Calculated properties

transition-state theory on r2SCAN+rVV10 gives the etch step (*Si)SiF3 + HF(g) → *SiH + SiF4(g) (HF breaking the last Si-Si back bond; once the site has reacted with 2 HF) on Si(111) with one H bonded to every outermost Si atom (1.15 nm² cell) (remark: this method missed its lab check on barriers) a log10 r (r in s⁻¹ per free site) from the gas phase at 1 Torr, 25 °C of -17.8, a log10 r (r in s⁻¹ per free site) from the gas phase at 1 Torr, 250 °C of -9.1, a log10 r (r in s⁻¹ per free site) from the gas phase at 1 Torr, 600 °C of -4.3, a log10 of the unimolecular rate constant in s⁻¹ at 25 °C, adsorbed state to transition state of -12.2 and a log10 of the unimolecular rate constant in s⁻¹ at 250 °C, adsorbed state to transition state of -2.1.